Computed values

## ZnAl2Te4 (I-4), (102) surface
r2SCAN results
surface energy σ: 0.45 J/m²

## K2Mg5In3 intermetallic (I4/mmm)
r2SCAN results
magnetization M: 0.00 Bohr magnetons per atom

## zinc beryllium sulfide (Zn3BeS4) (I-42m)
r²SCANh results
mean atomic volume: 18.1 Å³ per atom

## ordered Al2CSe0.5S0.5 (I-4)
PBEsol, with HSE06's band energies results
relative contribution of acoustic phonons to the resistivity for conduction electrons, to the nearest 5 per cent: 5 %
electron transport relaxation time τe: 91 fs
μe (best axis, full e–ph matrix elements): 580 cm²/Vs
magnitude of the thermoelectric power α for electron doping of 10¹⁸ cm⁻³ within that model: 300 μV/K
HSE06 electron DOS effective mass: 0.32 m_0
percentage of hole resistivity due to acoustic phonon scattering (rounded to the nearest 5%): 10 %

## Mg2AsN3 (Cmc21)
Boltzmann equation in r²SCAN+rVV10 results
off-diagonal share of the lattice thermal conductivity at 300 K from r2SCAN Boltzmann transport: 0.57 %
ratio of largest to smallest principal lattice thermal conductivity at 300 K from the phonon Boltzmann equation at the r²SCAN level: 1.28
minimum over directions of the lattice thermal conductivity κl at 300 K from r2SCAN Boltzmann transport: 40.21 W m-1 K-1
⟨Γ/ω⟩ (phonon BTE, r2SCAN, 300 K): 0.60 %
r2SCAN BTE lattice thermal conductivity at 300 K, averaged over x, y and z: 44.92 W m-1 K-1

## monoclinic Sc2O3
r2SCAN results
shear elastic modulus: 85 GPa
Young's modulus (Y): 221 GPa
experimental value: Sc2O3 (cubic, Ia-3): shear modulus 90 GPa (293 K), Young's modulus 200 GPa

## CuBSeS (Cc)
r2SCAN results
r2SCAN-BTE κl ∥ a at 300 K: 8.00 W m-1 K-1
lattice thermal conductivity along the b axis at 300 K (BTE, r2SCAN): 7.03 W m-1 K-1
lattice thermal conductivity κL in the c direction at 300 K from the phonon BTE with the r2SCAN functional: 8.83 W m-1 K-1
r2SCAN BTE mean free path Λ50 at 50% thermal conductivity accumulation at 300 K: 138.7 nm
r2SCAN-BTE orientationally averaged lattice thermal conductivity at 300 K in the isotopically pure limit: 8.13 W m-1 K-1
four-phonon contribution to the total scattering rate of heat-carrying phonons at 300 K (BTE, r2SCAN): 5.5 %

## calcium vanadium oxide (CaV3O6) (P42/nmc)
r²SCAN+U results
E_f: -2.69 eV per atom

## ordered Cd0.75Zn0.25S (P-43m), carriers: holes, per-atom: 0.1
r2SCAN results
r2SCAN Tc for p-type doping of 0.1 holes per atom: 0.0 K
r2SCAN-based critical temperature for superconductivity in anisotropic theory under p-type doping of 0.1 holes per atom: 0.0 K
r2SCAN λep at a hole doping of 0.1 h⁺/atom: 0.17
ω_log (r2SCAN, 0.1 holes/atom): 10.0 meV

## NbTe4Br (C2/c)
strained cells' stresses (r²SCAN+rVV10) results
input longitudinal modulus for the AMSET calculation: 39 GPa

## niobium vanadium oxide (NbVO4) (P21/c)
r²SCAN+U results
calculated band gap: 1.26 eV

## Cu2InAlSeS3 (P1), pair: Al In
PET-MAD, in a cluster expansion on structures that the potential relaxed and DFT didn't results
antisite fraction at 1000 K from an MLIP-based cluster expansion: 50 %
ordering energy ΔE_ord (CE trained on ML potential energies): 3 meV/atom

## Li2MnSiS4 (I-4)
r2SCAN results
lowest optical phonon frequency at Γ: 109 cm-1

## LiGe3SbSe5 (R3m)
r²SCAN+rVV10 results
mean atomic volume: 22.8 Å³ per atom

## Y5MgIn3 (P63/mcm), (10-11) surface
r2SCAN results
surface energy σ: 1.07 J/m²

## CuGa5S8 (C2)
r2SCAN results
highest principal lattice thermal conductivity (LTC) at 300 K from an r2SCAN phonon BTE calculation: 12.31 W m-1 K-1

## barium sulfide (BaS3) (P-421m)
r2SCAN results
magnetization M: 0.00 Bohr magnetons per atom

## lutetium ruthenium germanide (Lu3Ru2Ge3) (Cmcm)
r2SCAN results
calculated band gap: 0.00 eV

## Sr4GeI4 (C2/m)
Boltzmann equation in r²SCAN+rVV10 results
off-diagonal share of the lattice thermal conductivity at 300 K from r2SCAN Boltzmann transport: 6.68 %
ratio of largest to smallest principal lattice thermal conductivity at 300 K from the phonon Boltzmann equation at the r²SCAN level: 2.10
minimum over directions of the lattice thermal conductivity κl at 300 K from r2SCAN Boltzmann transport: 0.75 W m-1 K-1
⟨Γ/ω⟩ (phonon BTE, r2SCAN, 300 K): 2.27 %
average lattice thermal conductivity at 300 K (r2SCAN+rVV10): 1.21 W m-1 K-1

## ordered ZnSnSb0.5As1.5 (C2)
r²SCAN+rVV10 results
highest principal lattice thermal conductivity (LTC) at 300 K from an r2SCAN phonon BTE calculation: 13.46 W m-1 K-1

## magnesium cadmium sulfide (Mg5CdS6) (C2/m)
Boltzmann transport at a constant relaxation time (r²SCAN's bands fitted to HSE06's, with spin-orbit coupling) results
maximum n-type power factor at 600 K (τ = 10 fs): 20.6 μW/(cm K²)
best-axis power factor S²σ at optimal electron doping at 600 K for a relaxation time of 10 fs: 22.8 μW/(cm K²)
power factor S²σ at optimal hole doping at 600 K for a relaxation time of 10 fs: 52.1 μW/(cm K²)
maximum p-type power factor along the best axis at 600 K (τ = 10 fs): 64.1 μW/(cm K²)
inertial (conductivity) effective mass at 10²¹ electrons/cm³ and 600 K: 0.47 m_0
n-type Seebeck coefficient S (CRTA, n = 10²¹ cm⁻³, T = 600 K): -43 μV/K

## Li2Mg2Ge5O13 (P-1), temperature: 300
r2SCAN results
lattice thermal conductivity κL in the c direction at 300 K from the phonon BTE with the r2SCAN functional: 1.45 W m-1 K-1

## La3SiSb (Pnma)
r²SCAN+rVV10 results
shear elastic modulus: 27 GPa
Young's modulus (Y): 70 GPa

## strontium scandium oxide (Sr3Sc4O9) (R32)
r2SCAN results
shear elastic modulus: 64 GPa
Young's modulus (Y): 166 GPa